{"formula": "Si2H6* → 2 SiH3* on F-precovered Mo(110) (7.1 F/nm²)", "case": "1.12 nm² cell", "xc": "harmonic transition-state theory on RPBE//rev-vdW-DF2", "remark": "the layer rearranges into a higher form than its reference, and a lower one may exist; further bonds break past the saddle", "log10 of the reactive sticking probability at 300 °C, assuming no blocking by the layer": 0.0}
{"formula": "reaction Ru(PhEt)(chd)* → Ru(cyclo[CH2CHCHCHCHCH])(PhEt)* + H* on Ru(0001) precovered with 5.0 H per nm²", "case": "1.59 nm² cell, PhEt: ethylbenzene, chd: 1,3-cyclohexadiene", "xc": "harmonic transition-state theory on RPBE//rev-vdW-DF2", "remark": "the search may have missed a lower arrangement of the layer; any barrier to entering the layer is left out; may be too fast, as any rise to the separated fragments isn't counted", "log10 of the reactive sticking probability at 300 °C, assuming no blocking by the layer": -15.0}